Simulation summary

Compound, System, Method, Remark, "Log10 of the backward rate constant in s⁻¹ (300 °C, per site at unit coverages)"
decomposition of surface-bound SiH4 to surface-bound SiH3 and H on Rh(111) with 7.0 coadsorbed Cl atoms per nm², cell cross-section 1.01 nm^2, harmonic transition-state theory on rev-vdW-DF2, this method missed its lab check on clean surfaces' barriers; an adsorbed state may be short-lived, 12.1